First-principles data

r2SCAN+rVV10 predicts that the KBaPdTaO6 (110) surface (F-43m, #216) has an ionization energy of 6.31 eV.

r2SCAN+rVV10 predicts that the CuPSe2 (100) surface (P2_1/c, #14) has an ionization energy of 5.13 eV.

r2SCAN gives the (011) surface of SnO(SO4) (Pnma, #62) an ionization energy of 9.40 eV.

r2SCAN+U gives the LuWO4 (11-1) surface (P2/c, #13) an ionization energy of 5.07 eV.

r2SCAN predicts that the (110) surface of AgAlTe2 (I-42d) has an ionization energy of 5.62 eV.

r2SCAN+rVV10 gives the (0001) surface of CsDyS2 (P63/mmc) (remark: 4f levels left out) an ionization energy of 1.92 eV.

r2SCAN gives the BaCu2Te2 (001) surface (I4/mmm, #139) an ionization energy of 1.50 eV.

r2SCAN predicts that the (211) surface of calcium pyroniobate (Ca2Nb2O7) (Fd-3m, #227) has an ionization energy of 5.80 eV.